{"formula": "TiSe₂ (titanium selenide)", "case": "two-dimensional structure", "xc": "CHGNet 0.3.0 (machine-learned potential)", "average in-plane Young's modulus Y2D [N/m]": 15.46}
{"formula": "YOBr", "case": "sheet", "xc": "PET-OMat-S (machine-learned potential)", "average in-plane Young's modulus Y2D [N/m]": 103.8}
{"formula": "BN", "case": "two-dimensional structure", "xc": "PET-OMAD-S (machine-learned potential)", "average in-plane Young's modulus Y2D [N/m]": 261.0}
{"formula": "ZrSSe", "case": "sheet", "xc": "PET-MAD-S 1.6 (machine-learned potential)", "average in-plane Young's modulus Y2D [N/m]": 70.15}
{"formula": "In₆TeSe₃S₂", "case": "two-dimensional structure", "xc": "r2SCAN", "average in-plane Young's modulus Y2D [N/m]": 53.06}
{"formula": "HfSe2", "case": "sheet", "xc": "MACE-MPA-0 (machine-learned potential)", "average in-plane Young's modulus Y2D [N/m]": 63.06}
{"formula": "MoTe₂ (molybdenum telluride)", "case": "two-dimensional structure", "xc": "PBE", "average in-plane Young's modulus Y2D [N/m]": 77.00}
{"formula": "C", "case": "two-dimensional structure", "xc": "r2SCAN", "average in-plane Young's modulus Y2D [N/m]": 363.7}